DFT results

compound  space group  functional  spectral reflectance R(λ) at 450 nm [%]  spectral reflectance R(λ) at 550 nm [%]  spectral reflectance R(λ) at 633 nm [%]  spectral reflectance R(λ) at 650 nm [%]
tetragonal AlFe<sub>3</sub>Ni<sub>4</sub>  I4/mmm  DFT-r2SCAN  61  60  58  57